First-principles data

[r2SCAN on r2SCAN+rVV10 geometries] Al impurity replacing Hf at the 180° DW on (010) in the polar o-phase (Pca2_1) of Hf0.5Zr0.5O2, with the tetragonal pattern kept and the polar layers in register, cations ordered in planes that alternate along c, at -1% biaxial strain across the polar axis, charge -1, defect at (0, 0, 0) of the non-polar parent's cell, one defect per 53 Å² of wall, wall moving with oxygen staying in its cation tetrahedron (remark: not checked against measurements; the wall slides freely from some places; uncorrected for its images' field, which can attract the wall): highest overall climb for the wall to pass the defect (easier direction) = 0.469 eV, highest overall climb for the wall to pass the defect (harder direction) = 0.469 eV
[LDA on r2SCAN+rVV10 geometries] vacancy on the O sublattice at the 180° ferroelectric domain wall on (010) in polar orthorhombic (Pca2₁) HfO2, with the tetragonal pattern kept and the polar layers in register, at +1% biaxial strain across the polar axis, charge +2, defect at (0.25, 0.75, 0.25) of the non-polar parent's cell, 3-fold O site, one defect per 53 Å² of wall, wall moving with oxygen staying in its cation tetrahedron (remark: not checked against measurements; the wall slides freely from some places; uncorrected for its images' field, which can attract the wall): highest overall climb for the wall to pass the defect (easier direction) = 0.824 eV, highest overall climb for the wall to pass the defect (harder direction) = 0.840 eV
[HSE06 on r2SCAN+rVV10 geometries] Si in place of Hf paired with a vacancy of O at the 180° domain wall on (100) in polar orthorhombic (Pca21) HfO2, with the tetragonal pattern reversed and the polar layers in register, charge 0, defect at (0, 0, 0) and (0.25, -0.25, 0.25) of the non-polar parent's cell, 3-fold O site, one defect per 51 Å² of wall, wall moving with oxygen crossing the cation plane (remark: not checked against measurements; the defect partly reverses its neighbours; a well on the path isn't counted): highest overall climb for the wall to pass the defect (easier direction) = 0.963 eV, highest overall climb for the wall to pass the defect (harder direction) = 1.510 eV
[HSE06 on r2SCAN+rVV10 geometries] a vacancy of O at the 180° domain wall on (010) in polar orthorhombic (Pca21) Hf0.5Zr0.5O2, with the tetragonal pattern kept and the polar layers in register, cations ordered in planes that alternate along c, at -1% biaxial strain across the polar axis, charge 0, defect at (0.25, 0.75, 0.25) of the non-polar parent's cell, 3-fold O site, one defect per 53 Å² of wall, wall moving with oxygen staying in its cation tetrahedron (remark: not checked against measurements; the wall slides freely from some places): highest overall climb for the wall to pass the defect (easier direction) = 0.218 eV, highest overall climb for the wall to pass the defect (harder direction) = 0.224 eV